DFT results

* zinc-blende InP (space group F-43m), C on P's site next to Cd on In's site, charge -1, spin 1/2, about C3v symmetry, nucleus: In with 4 P at 2.56 to 2.57 Å, 6.24 Å from the atom with the most spin, mean of 3 alike: DD-PBE0 on HSE06 geometries (remark: rough, as it's sensitive to the k-mesh; the isotropic part lacks core polarization) isotropic ¹¹⁵In hyperfine coupling a 3.09 MHz, axial ¹¹⁵In hyperfine coupling b (A∥ = a + 2b) 2.85 MHz